We ran PBE0-D3(BJ)/SMD//B3LYP-D4 with no outer waters on the aqueous conversion of [CeF(OH)(H2O)6]²⁺ (square antiprismatic, singlet) to [CeF(OH)(H2O)7]²⁺ (tricapped trigonal prismatic, singlet) (balancing H2O in the liquid state) (remark: not checked against measurements) and found that its standard Gibbs energy change at 25 °C is 20.9 kJ/mol. When the aqueous conversion of [Ta(HCO3)(OH)4(H2O)] (distorted octahedral, singlet, ligand bound by 1 O, protonated at O) to [Ta(CO3)(OH)3(H2O)] (octahedral, singlet, ligand bound by 2 O) (balanced by liquid water; ligand, in any protonation state: carbonate) is calculated with PBE0-D3(BJ)/SMD//B3LYP-D4 with no outer waters (remark: not checked against measurements), the standard Gibbs energy change at 25 °C is -6.0 kJ/mol. We ran ωB97M-V/SMD//B3LYP-D4 with no outer waters on the aqueous conversion of [Fe(C4H5NO4)(H2O)3]⁺ (octahedral, sextet, ligand bound by 1 amine N and 2 carboxyl O) to [Fe(C4H6NO4)(OH)(H2O)4]⁺ (octahedral, sextet, ligand bound by 1 carboxyl O, protonated at amine N) (balanced by liquid water; ligand, in any protonation state: L-aspartate) (remark: not checked against measurements) and found that its standard Gibbs energy change at 25 °C is 15.5 kJ/mol. When the aqueous conversion of [Cu(C6H5O)(H2O)5]⁺ (octahedral, doublet, ligand bound by 1 phenolic O) to [Cu(C6H5O)(H2O)4]⁺ (square pyramidal, doublet, ligand bound by 1 phenolic O) (balanced by liquid water; ligand, in any protonation state: phenolate) is calculated with PBE0-D3(BJ)/SMD//B3LYP-D4 with no outer waters (remark: not checked against measurements), the standard Gibbs energy change at 25 °C is -3.0 kJ/mol. When the aqueous conversion of [Ag(H2O)5]⁺ (trigonal bipyramidal, singlet) to [Ag(H2O)2]⁺ (linear, singlet) (balancing H2O in the liquid state) is calculated with ωB97M-V/SMD//B3LYP-D4 with no outer waters (remark: not checked against measurements; a structure keeps a stray imaginary mode), the standard Gibbs energy change at 25 °C is -3.4 kJ/mol. When the aqueous conversion of [Ta(C6H4O2)2(OH)(H2O)2] (pentagonal bipyramidal, singlet, ligand bound by 4 phenolic O) to [Ta(C6H4O2)2(OH)(H2O)] (octahedral, singlet, ligand bound by 4 phenolic O) (balanced by liquid water; ligand, in any protonation state: catecholate) is calculated with ωB97M-V/SMD//B3LYP-D4 with no outer waters (remark: not checked against measurements), the standard Gibbs energy change at 25 °C is -4.5 kJ/mol. When the aqueous conversion of [Ni(C10H12N2O8)(H2O)]²⁻ (octahedral, triplet, ligand bound by 2 amine N and 3 carboxyl O) to [Ni(C10H12N2O8)]²⁻ (octahedral, triplet, ligand bound by 2 amine N and 4 carboxyl O) (balanced by liquid water; ligand, in any protonation state: ethylenediaminetetraacetate) is calculated with LC-ωPBE-D3(BJ)/SMD//B3LYP-D4 with no outer waters (remark: not checked against measurements; a species may have a lower form), the standard Gibbs energy change at 25 °C is -20.0 kJ/mol. When the aqueous conversion of [In(C2H3O2)(OH)(H2O)4]⁺ (octahedral, singlet, ligand bound by 1 carboxyl O) to [In(C2H3O2)(OH)(H2O)4]⁺ (pentagonal bipyramidal, singlet, ligand bound by 2 carboxyl O) (ligand, in any protonation state: acetate) is calculated with ωB97M-V/SMD//B3LYP-D4 with no outer waters (remark: not checked against measurements), the standard Gibbs energy change at 25 °C is 1.7 kJ/mol. We ran PBE0-D3(BJ)/SMD//B3LYP-D4 with no outer waters on the aqueous conversion of [Zn(C2H2N3)(H2O)5]⁺ (octahedral, singlet, ligand bound by 1 ring N) to [Zn(C2H2N3)(H2O)4]⁺ (trigonal bipyramidal, singlet, ligand bound by 1 ring N) (balanced by liquid water; ligand, in any protonation state: 1,2,3-triazole) (remark: not checked against measurements) and found that its standard Gibbs energy change at 25 °C is -0.8 kJ/mol. We ran LC-ωPBE-D3(BJ)/SMD//B3LYP-D4 with no outer waters on the aqueous conversion of [TeO(C2O4)(OH)3]⁻ (distorted octahedral, singlet, ligand bound by 2 carboxyl O) to [Te(C2O4)(OH)5]⁻ (octahedral, singlet, ligand bound by 1 carboxyl O) (balanced by liquid water; ligand, in any protonation state: oxalate) (remark: not checked against measurements) and found that its standard Gibbs energy change at 25 °C is 14.5 kJ/mol. When the aqueous conversion of [Ta(C2H4O2)(OH)3(H2O)] (distorted octahedral, singlet, ligand bound by 2 alcohol O) to [Ta(C2H5O2)(OH)4] (octahedral, singlet, ligand bound by 1 alcohol O and 1 alcohol OH, protonated at coordinated alcohol O) (balanced by liquid water; ligand, in any protonation state: ethylene glycol) is calculated with ωB97M-V/SMD//B3LYP-D4 with no outer waters (remark: not checked against measurements), the standard Gibbs energy change at 25 °C is 6.4 kJ/mol. When the aqueous conversion of [TaF2(OH)4]⁻ (octahedral, singlet) to [TaOF2(OH)2(H2O)]⁻ (octahedral, singlet) (balancing H2O in the liquid state) is calculated with PBE0-D3(BJ)/SMD//B3LYP-D4 with no outer waters (remark: not checked against measurements), the standard Gibbs energy change at 25 °C is -1.8 kJ/mol.